Simulation summary

Formula; Case; Method; Remark; Result
reaction Ru(Me-amd)2(CO)2* → Ru(CH3NC(CH3)NCH2)(Me-amd)(CO)2* + H* on Ru(10-15); Me-amd: N,N'-dimethylacetamidinate; harmonic transition-state theory on r2SCAN+rVV10//rev-vdW-DF2; "the same calculation in rev-vdW-DF2 missed its lab check on barriers; DFT didn't follow the whole path"; "log10 kf(200 °C) in s⁻¹ 6.3; log10 kf(300 °C) in s⁻¹ 7.6; log10 kf(400 °C) in s⁻¹ 8.5; log10(k_rev/s⁻¹) at 300 °C, per site at unit coverages 2.3; log10 of the reaction probability per incident gas molecule at 300 °C 0.0"
the reaction CH3Cl* → CH3* + Cl* on Mo(321); -; harmonic transition-state theory on r2SCAN+rVV10//rev-vdW-DF2; the same calculation in rev-vdW-DF2 missed its lab check on barriers; "log10 kf(200 °C) in s⁻¹ 10.9; log10 kf(300 °C) in s⁻¹ 11.3; log10 kf(400 °C) in s⁻¹ 11.5; log10(k_rev/s⁻¹) at 300 °C, per site at unit coverages -15.3; log10 of the reaction probability per incident gas molecule at 300 °C 0.0"
surface reaction Rh(C₂H₅)(CO)₂* + H* ⟶ Rh(CO)₂* + C₂H₆* on the Rh(111) slab; -; harmonic transition-state theory on optB88-vdW//rev-vdW-DF2; the same calculation in rev-vdW-DF2 missed its lab check on barriers; "log10 of the forward rate constant in site⁻¹ s⁻¹ at 200 °C and unit coverages 3.6; log10 of the forward rate constant in site⁻¹ s⁻¹ at 300 °C and unit coverages 5.6; log10 of the forward rate constant in site⁻¹ s⁻¹ at 400 °C and unit coverages 7.0; log10(k_rev/s⁻¹) at 300 °C, per site at unit coverages 4.7"